1. gaseous Co(OH)⁻, quartet, anion of: hydroxocobalt: ωB97X-D3(BJ) Co-O distance 1.868 Å
2. gas-phase electron–SbH2(NCO) collision process yielding the SbH(NCO)⁺ fragment ion, a neutral H atom and 2 free electrons: CCSD(T)//ωB97X-D3(BJ) (remark: not checked against measurements) thermochemical threshold energy at 0 K 10.94 eV
3. amorphous In-Ga-Zn oxide (In:Ga:Zn = 1:3:6), O atom (neighbours Zn at 1.86 Å (which has 4 O), Zn at 1.90 Å (5 O), Zn at 1.92 Å (4 O)), defect-free, quenched sample 1, 1 eV broadening, energy scale calibrated to ZnO's measured peak: r2SCAN with a full core hole (remark: such values missed their lab check; a learned potential made the glass) onset of the O K-edge absorption (where the cross-section reaches 0.25 Mb) 531.72 eV, centroid of the O K-edge absorption (over 528 to 548 eV) 538.58 eV, peak energy of the O K-edge absorption (1st of 3 peaks) 534.4 eV, peak energy of the O K-edge absorption (2nd of 3 peaks) 536.5 eV, peak energy of the O K-edge absorption (3rd of 3 peaks) 543.3 eV
4. bare Ru(0001), S atom (in CH3O2S; bonded to 2 O and C, and to Ru of the surface) of reacted MeSO3H (split into CH3O2S (on Ru) and OH (on Ru)), coverage 0.99 per nm²: r2SCAN ΔSCF on r2SCAN+rVV10 geometries (remark: not checked against measurements; other products may be lower) core-level S 2p3/2 binding-energy shift (relative to S bonded to 3 O and C in gaseous MeSO3H, after adding the adsorbate-free surface's work function) -3.56 eV, initial-state part of the S 2p3/2 shift (relative to S bonded to 3 O and C in gaseous MeSO3H, after adding the adsorbate-free surface's work function) -0.28 eV, final-state (screening) part of the S 2p3/2 shift (relative to S bonded to 3 O and C in gaseous MeSO3H, after adding the adsorbate-free surface's work function) -3.28 eV
5. amorphous Si3N4 with NH2 and NH surface densities of 4.3 and 4.3 nm⁻², etch step (*N)3Si(NH2) + HF(g) → (*N)3SiF + NH3(g) (HF replacing NH2), Si site with initial Si-N bond lengths of 1.73, 1.73, 1.79 and 1.79 Å, cleavage of the 1.73 Å bond, 1.16 nm² surface cell: r2SCAN+rVV10 (remark: not checked against measurements; its edge-sharing tetrahedra may be unusually reactive; one patch of a glass that a learned potential made; one site of one small amorphous model; the surface is metastable, as it has a lower form) reaction energy (from the separated reactants to the separated products) -1.07 eV, reaction energy (from the separated reactants to the adsorbed products, before desorption) -1.58 eV, desorption energy of the gaseous product 0.51 eV
6. Mo(NH3)Cl2(ad) → Mo(NH2)Cl2(ad) + H(ad) on β-Mo2N(001) (Mo/N-terminated): harmonic transition-state theory on r2SCAN+rVV10//rev-vdW-DF2 (remark: the same calculation in rev-vdW-DF2 missed its lab check on barriers; a much lower path may exist) log10 of the forward rate constant in s⁻¹ (200 °C) -0.4, log10 of the forward rate constant in s⁻¹ (300 °C) 1.9, log10 of the forward rate constant in s⁻¹ (400 °C) 3.4, log10 of the backward rate constant in s⁻¹ (300 °C, per site at unit coverages) -2.4
7. wurtzite GaN (P63mc), In on Ga's site next to a vacancy of N, net spin 0 μB at charge +1 and 1 μB at charge 0: HSE06 hybrid DFT (remark: such energies were too low in their lab check) vertical photoionization energy (electron release from charge 0) 0.85 eV, vertical emission energy if radiative (hole capture at charge 0) 2.36 eV
8. IrH(PF3)4 adsorbed on Si-terminated IrSi(011) (axes b < a < c) precovered with 5.1 Cl per nm², 1.57 nm² cell: r2SCAN+rVV10//rev-vdW-DF2 (remark: the same calculation in rev-vdW-DF2 missed its lab check on clean surfaces; it binds differently on the clean surface) change in adsorption energy from the clean surface (positive if weaker) 0.72 eV